Computed values

A Ba–S defect pair (Ba_Hf–S_O) in monoclinic HfO2 (P21/c) (charge +1, spin 1/2, on the O site with 3 Hf at a mean 2.08 Å, about C1 symmetry, nucleus: Ba with 7 O at 2.34 to 3.36 Å and 1 S at 2.84 Å, part of the defect, 2.84 Å from the atom with the most spin) was studied in HSE (remark: this charge is never the stable one; the sign means little, as η is near 1), where its ¹³⁷Ba nuclear quadrupole coupling constant equals -137 MHz and its asymmetry parameter η equals 0.90.